Computed values

DFT-r2SCAN gives YWN<sub>3</sub> in Ama2 (temp. 600 K) a median mean free path of heat-carrying phonons of 16 nm, a median v<sub>g</sub> of heat-carrying phonons of 3.0 km s⁻¹ and a median phonon scattering time for heat-carrying modes of 4.7 ps.
r2SCAN+rVV10 predicts that HfS3 in P21/m (at 600 K) has a median mean free path of heat-carrying phonons of 43 nm, a median v<sub>g</sub> of heat-carrying phonons of 2.5 km s⁻¹ and a median phonon scattering time for heat-carrying modes of 14 ps.
r2SCAN+U predicts that Y2NiMnO6 in P21/c (at 600 K) has a median mean free path of heat-carrying phonons of 21 nm, a median v<sub>g</sub> of heat-carrying phonons of 3.6 km s⁻¹ and a median phonon scattering time for heat-carrying modes of 4.7 ps.
DFT-r2SCAN predicts that BaDy2PdO5 in P4/mbm (at 600 K) has a median mean free path of heat-carrying phonons of 4.2 nm, a median v<sub>g</sub> of heat-carrying phonons of 2.5 km s⁻¹ and a median phonon scattering time for heat-carrying modes of 2.0 ps.
DFT-r2SCAN predicts that NaDyPd<sub>6</sub>O<sub>8</sub> in Pm-3 (temp. 600 K) has a median mean free path of heat-carrying phonons of 30 nm, a median v<sub>g</sub> of heat-carrying phonons of 2.7 km s⁻¹ and a median phonon scattering time for heat-carrying modes of 11 ps.
DFT-r2SCAN gives SrGeS2 in Pmc21 (at 600 K) a median mean free path of heat-carrying phonons of 8.1 nm, a median v<sub>g</sub> of heat-carrying phonons of 2.4 km s⁻¹ and a median phonon scattering time for heat-carrying modes of 2.9 ps.
r2SCAN+rVV10 predicts that SrAl<sub>2</sub>Se<sub>2</sub>S<sub>2</sub> in Cccm (temp. 300 K) has a median mean free path of heat-carrying phonons of 23 nm, a median v<sub>g</sub> of heat-carrying phonons of 2.3 km s⁻¹ and a median phonon scattering time for heat-carrying modes of 9.8 ps.
r2SCAN+U gives La<sub>2</sub>CoInO<sub>6</sub> in P2<sub>1</sub>/c (temp. 600 K) a median mean free path of heat-carrying phonons of 18 nm, a median v<sub>g</sub> of heat-carrying phonons of 2.9 km s⁻¹ and a median phonon scattering time for heat-carrying modes of 5.2 ps.
DFT-r2SCAN gives distrontium cuprate in Immm (temp. 300 K) a median mean free path of heat-carrying phonons of 36 nm, a median v<sub>g</sub> of heat-carrying phonons of 3.2 km s⁻¹ and a median phonon scattering time for heat-carrying modes of 9.8 ps.
r2SCAN+rVV10 gives CdIn4Sb4Se in R3m (at 600 K) a median mean free path of heat-carrying phonons of 68 nm, a median v<sub>g</sub> of heat-carrying phonons of 1.8 km s⁻¹ and a median phonon scattering time for heat-carrying modes of 38 ps.
r2SCAN+U gives VO2 in C2/m (at 300 K) a median mean free path of heat-carrying phonons of 43 nm, a median v<sub>g</sub> of heat-carrying phonons of 3.9 km s⁻¹ and a median phonon scattering time for heat-carrying modes of 9.3 ps.
r2SCAN+U predicts that CrSnRuO<sub>6</sub> in P4<sub>2</sub>nm (temp. 600 K) has a median mean free path of heat-carrying phonons of 47 nm, a median v<sub>g</sub> of heat-carrying phonons of 3.8 km s⁻¹ and a median phonon scattering time for heat-carrying modes of 9.2 ps.
DFT-r2SCAN gives Gd3NiAlS7 in P63 (at 600 K) a median mean free path of heat-carrying phonons of 19 nm, a median v<sub>g</sub> of heat-carrying phonons of 2.2 km s⁻¹ and a median phonon scattering time for heat-carrying modes of 8.0 ps.
DFT-r2SCAN gives Ba<sub>2</sub>MgSeO<sub>6</sub> in Fm-3m (temp. 600 K) a median mean free path of heat-carrying phonons of 26 nm, a median v<sub>g</sub> of heat-carrying phonons of 3.5 km s⁻¹ and a median phonon scattering time for heat-carrying modes of 6.2 ps.
DFT-r2SCAN gives Ac<sub>3</sub>O<sub>4</sub>I in P4/mmm (temp. 300 K) a median mean free path of heat-carrying phonons of 14 nm, a median v<sub>g</sub> of heat-carrying phonons of 1.8 km s⁻¹ and a median phonon scattering time for heat-carrying modes of 8.2 ps.
DFT-r2SCAN gives molybdenum phosphide in P-6m2 (temp. 600 K) a median mean free path of heat-carrying phonons of 43 nm, a median v<sub>g</sub> of heat-carrying phonons of 3.9 km s⁻¹ and a median phonon scattering time for heat-carrying modes of 11 ps.